MgLi$_{2}$SbH in R3m
functional: DFT (r2SCAN)
formation energy: -0.47 eV/atom

LiRu2Rh2 in R3m
functional: DFT (r2SCAN)
formation energy: -0.04 eV/atom

Ir$_{3}$Pa$_{3}$Sb$_{4}$ in I$\bar{4}$3d
functional: r2SCAN+rVV10
formation energy: -0.89 eV/atom

Li6NiZn2Si3 in Cc
functional: DFT (r2SCAN)
formation energy: -0.32 eV/atom

GaAu$_{2}$Li in P4/mmm
functional: DFT (r2SCAN)
formation energy: -0.33 eV/atom

CsPd2P2 in I4/mmm
functional: DFT (PBEsol)
formation energy: -0.50 eV/atom

PbCaBa$_{2}$F$_{8}$ in I4/mmm
functional: DFT (r2SCAN)
formation energy: -3.76 eV/atom

Ti$_{2}$LaNaO$_{6}$ in R32
functional: rev-vdW-DF2
formation energy: -3.22 eV/atom

RuLi$_{4}$ in I4/mmm
functional: DFT (r2SCAN)
formation energy: 0.54 eV/atom

Be$_{5}$Pt$_{2}$Ir$_{2}$ in I4/mmm
functional: r2SCAN+rVV10
formation energy: -0.70 eV/atom

NH$_{4}$GaH$_{3}$Br in P6$_{3}$mc
functional: HSE06+D3
formation energy: -0.26 eV/atom

Pd$_{4}$SrB in Pnma
functional: DFT (r2SCAN)
formation energy: -0.56 eV/atom

HfTl$_{2}$As$_{2}$O$_{6}$ in R$\bar{3}$m
functional: hybrid DFT (HSE06)
formation energy: -1.73 eV/atom

GaLiSi$_{2}$O$_{6}$ in C2
functional: DFT (r2SCAN)
formation energy: -2.70 eV/atom

KHTeO$_{3}$ in P2$_{1}$
functional: r2SCAN+rVV10
formation energy: -1.37 eV/atom

ThCuLiI$_{6}$ in P3
functional: vdW-DF-cx
formation energy: -0.93 eV/atom